Calculated properties

- dissociation of adsorbed Co(NO) into adsorbed Co and adsorbed NO on the mixed Al/Co-terminated CoAl(110) surface: harmonic transition-state theory on RPBE//rev-vdW-DF2 (remark: may include the slab's own magnetism; the program warned about an electronic state; the saddle has no imaginary mode on a rigid slab; an earlier saddle may be higher) log10 of the reverse rate coefficient in s⁻¹ per surface site at 300 °C, for unit coverages of the reacting species 8.9
- amorphous HfO2 on monolayer MoS2, O atom (bonded to 1 H at 0.97 Å and 2 Hf at 2.10 to 2.17 Å; bonded to the added H; 1.1 Å into the amorphous HfO2 from the interface) at interstitial H (charge +1; 0.2 Å into the amorphous HfO2 from the interface) in a stack: PBEsol ΔSCF on HSE06+D3(BJ) geometries (remark: atoms' shifts narrowly missed their lab check; one small model of the interface) O 1s chemical shift from the average binding energy in the bulk-like region of the amorphous HfO₂ in the absence of the defect 1.46 eV, initial-state component of the O 1s binding-energy shift, referenced to the average peak position inside the pristine a-HfO₂ 1.00 eV, final-state contribution to the O 1s core-level shift relative to the mean line inside defect-free amorphous HfO₂ 0.46 eV
- Si₄O₅N₂ (amorphous), reaction Si-O + NH3 → Si-NH2 + H-O of one molecule with one Si-O bond, scission of a representative 1.62 Å bond, with 3 O and 1 N around the attacked silicon and 2 Si subtending 124° at the leaving oxygen: r²SCAN on r²SCAN+rVV10 geometries (remark: not checked against measurements; a learned potential made the glass) reactant complex energy with respect to the isolated molecule and the empty glass -0.02 eV
- N_O in amorphous In-Ga-Zn-O (In:Ga:Zn = 3:2:1), first shell of the O site before the defect is introduced: Ga at 1.97 Å, In at 2.12, 2.19 and 2.22 Å: HISS (remark: a learned potential made the glass; not checked against measurements, and a related check on crystals missed; one site in one model) (1+/1-) defect level below the bottom of the conduction band 1.25 eV, (1+/1-) defect level above the top of the valence band 2.11 eV
- amorphous indium gallium zinc oxide with an atomic ratio of In:Ga:Zn = 3:1:2, O atom (bonded to 1 Ga and 2 Zn; 3.04 Å from the defect) at an O vacancy (charge +2; the missing O was bonded to 3 In and 1 Ga; nearest metals Ga at 2.2 Å, In at 2.3 Å, In at 2.4 Å, In at 2.5 Å and Zn at 3.2 Å): r2SCAN (remark: such values missed their lab check; a learned potential made the glass) ¹⁷O C_Q 5.01 MHz, electric field gradient asymmetry parameter 0.15
- 4H-SiC [P63mc], interstitial He, in the lowest form on its migration path: PBEsol (remark: a rival form or path lies close; not checked against measurements) P_min (q = 0), lowest principal value of the elastic dipole tensor P_ij (P > 0 for expansion) 3.3 eV, middle principal value of the elastic dipole tensor P_ij at q = 0 (positive = expands the crystal) 5.3 eV, maximum eigenvalue of the elastic dipole tensor P_ij for q = 0 (positive = expansive) 5.3 eV
- platinum-electrode stack, Pt(111)/a-ZrO₂/Pt(111), with one oxygen vacancy, N = 9.9×10¹³ cm⁻², 2.1 Å from the electrode's outermost plane at interface 1, site with 1 Pt and 3 Zr bonds: r2SCAN (remark: one site in one model; includes a wider rearrangement of the stack; only its sign was checked against measurements) ΔΦ_B,n (> 0 when the effective work function increases) -0.28 eV
- the aqueous equilibrium [Zn(C2H5O7P2)(H2O)4]⁻ ⇌ [Zn(C2H4O7P2)(H2O)3]²⁻ + H2O + H⁺, ligand, in any protonation state: 1-hydroxyethane-1,1-diphosphonate: r²SCAN-D4/SMD//B3LYP-D4 with no outer waters and a literature proton hydration energy (remark: the same calculation in ωB97M-V/SMD missed its lab check; the method's mean absolute error on like measurements is 4.0 log units) acid dissociation exponent at 25 °C 10.8
- hexagonal molybdenum phosphide (MoP) [P6̄m2, No. 187], substrate-free layer, 3.02 nm thick, parallel to the (0001) plane, thickness 19 atomic layers, two Mo-terminated surfaces, T = 300 K, I ∥ [112̄0], resolved by atomic-sphere weights: r2SCAN relative surface-state contribution to the ballistic conductance (states with over 75% weight within 5 Å of the surface) 15 %
- aqueous [Zr(C2H4NO2)(OH)3(H2O)], distorted octahedral, singlet, ligand bound by 1 amine N and 1 carboxyl O; ligand, in any protonation state: glycinate: ωB97M-V/SMD//B3LYP-D4 with no outer waters IAO partial charge of Zr 1.71 e, intrinsic atomic orbital charge on the glycinate ligand -0.48 e, average intrinsic atomic orbital (IAO) charge per OH ligand -0.46 e, IAO charge on the water ligand 0.16 e, intrinsic atomic orbital (IAO) charge of the most positive hydrogen 0.436 e
- gaseous RuOBr, name: bromooxoruthenium: ωB97X-D3(BJ) (remark: a ground state's spin is unsure) Hirshfeld charge of the ruthenium atom 0.55 e, Hirshfeld charge of the oxygen atom -0.31 e, Hirshfeld charge of the bromine atom -0.24 e, Hirshfeld spin population ρ_spin(Ru) 2.38, Hirshfeld spin population ρ_spin(O) 0.53, Hirshfeld spin population ρ_spin(Br) 0.09
- reaction Ru(tmm)(CO)3* + O* → Ru(CH2C(CH)CH2)(CO)3* + OH* on Ru(0001) precovered with 10.1 O per nm², 1.59 nm² cell, tmm: trimethylenemethane: optB88-vdW//rev-vdW-DF2 (remark: the same calculation in rev-vdW-DF2 missed its lab check on clean surfaces' barriers) E_act vs. separately adsorbed reactants 1.68 eV